{"formula": "Si(111) with a full layer of F, one on each top Si atom", "case": "etch step (*Si)3Si• + CH2F2(g) → (*Si)3SiF + CH2F(g) (the dangling bond taking F from CH2F2), surface unit cell of 1.15 nm²", "xc": "rev-vdW-DF2//r2SCAN+rVV10", "remark": "not checked against measurements", "binding energy of the reactant on the surface before reaction (negative if bound) [eV]": -0.22, "reaction energy from the separated reactants to the separated products [eV]": -0.42, "reaction energy to the adsorbed products, referenced to the separated reactants, excluding desorption [eV]": -0.57, "E_des of the gaseous product [eV]": 0.15}
{"formula": "α-cristobalite SiO2(101) surface with a single-silanol density of 4.9 nm⁻²", "case": "reaction O-MoCl4* + AlHMe2 → O-MoHCl3* + AlMe2Cl (ligand swap with a co-reactant; following O-H* + MoCl5 → O-MoCl4* + HCl; the grafted Mo is bonded to one O of the surface), surface cell area 1.63 nm²", "xc": "HSE06-D3(BJ)//r2SCAN+rVV10 with a CCSD(T) cluster correction", "remark": "not checked against measurements", "pre-reaction adsorption energy, negative when bound [eV]": -1.83, "reaction energy from separated reactants to separated products [eV]": -0.98, "reaction energy to the adsorbed product state, referenced to the separated reactants, before desorption [eV]": -2.17, "product desorption energy [eV]": 1.18}